Computed values

Task: estimate the LDA result for Ta2NaKS6 in P4/mmm (at 2 GPa) (remark: doubtful).
Answer: density of states within about 0.2 eV of the Fermi level 0.307 states/eV per atom

Task: estimate the PBE result for a 2D sheet of plumbous chloride.
Answer: ionization energy 7.48 eV

Task: estimate the PBEsol result for W2NbTa2C5 in R-3m (at 7.5 GPa).
Answer: lattice constant a 3.091 Å, lattice constant c 37.91 Å, density 14.02 g/cm³, mean distance to the nearest neighbour 2.174 Å, shortest distance from Nb to its first shell of neighbours 2.211 Å and longest distance from Nb to its first shell of neighbours 2.211 Å

Task: estimate the PBE result for Re4Y2SiGeC2 in Amm2 (+2.4% biaxial strain in the (001) plane, other dimensions held).
Answer: theoretical band gap 0.00 eV

Task: estimate the PBE result for InAlO3 in R32.
Answer: volume 10.9 Å³ per atom

Task: estimate the PBEsol result for AgLiBaGeSe4 in I-4 (+2% uniaxial strain along [001]) (remark: doubtful).
Answer: static dielectric constant 11.2

Q: What does PBE+U give for Fe3SiO5 in Pmn2_1?
A: The largest spin moment on one atom is 3.740 μB.

Task: estimate the vdW-DF-C09 result for SnNiLa2O6 in P2_1/c (spins ferromagnetic).
Answer: magnetic moment 0.20 μB per atom